Calculated properties

Formula	Space group	System	Theory	Remark	Result
IrCo2Ni2Al5	P4mm, #99	(110) facet, 8.2 Å film	MS-B86bl	doubtful: it includes the strain energy of another functional's geometry	surface energy per unit area 2.05 J/m^2
Mg3Sc4Ru	P4/mmm	(110) surface, 4.5 Å film	GGA-PBEsol	-	electronic DOS in a window of about ±0.2 eV centered on the Fermi energy 0.997 states/eV per atom
Sr2Ir2Si	C2/c, #15	(010) facet, 9.2 Å film	v2-sregTM	-	WF 2.95 eV
Nb3MnSe6	P6322	Ti substituting for Nb (site 2 of 2), 1 in 12	HISS	-	cell spin magnetic moment 16.02 Bohr magnetons; largest atomic spin magnetic moment 4.392 Bohr magnetons
MnSbTe	P2_1/c, #14	(001) facet, 11.8 Å film	r²SCAN	-	electronic DOS in a window of about ±0.2 eV centered on the Fermi energy 0.617 states/eV per atom; spin polarization around the Fermi energy -21.07 %; largest atomic spin magnetic moment 3.455 Bohr magnetons
Ni4InSn6	I-42m, #121	-	BEEF-vdW	doubtful: it includes the strain energy of another functional's geometry	formation energy from the elements -0.07 eV/atom
HgZn2S3	R3m, #160	-	r²SCAN	-	orientationally averaged effective hole mass (harmonic average) 0.415 m0
KTaN2	I-42d, #122	N-site C (C_{N}), 1 in 16	DFT-LDA	-	cell spin magnetic moment 1 Bohr magnetons; largest atomic spin magnetic moment 0.555 Bohr magnetons
orthorhombic calcium hydride	-	-	r²SCAN	-	conduction-band effective mass 0.73 m0
scheelite-type cesium pertechnetate	-	(001) facet, 3.5 Å film	HSE	doubtful	calculated smallest valence-to-conduction band gap at the same k-point 5.541 eV
ordered In0.2Al0.8P0.8As0.2	R3m, #160	(11-20) facet, 7.9 Å film	HISS	-	calculated energy gap 2.35 eV
Y25Sb5Se18Cl2	P1	middle pair	GGA-PBEsol	-	electronic DOS in a window of about ±0.4 eV centered on the Fermi energy 0.488 states/eV per atom
Cu2ZrS3	P2_1/m, #11	freestanding sheet, 1 layer	BEEF-vdW	-	VBM depth below vacuum 5.64 eV
Ti4Ru2Ir	P-1, #2	-	DFT-LDA	doubtful: it includes the strain energy of another functional's geometry	formation energy from the elements -0.74 eV/atom
CaMg2AsSb	P3m1, #156	(11-20) facet, 11.2 Å film	HSEsol	-	E_vac − E_CBM 3.22 eV
ZrCuGe	I4/mmm, #139	-	r²SCAN	-	a 3.802 Å; lattice parameter c 13.55 Å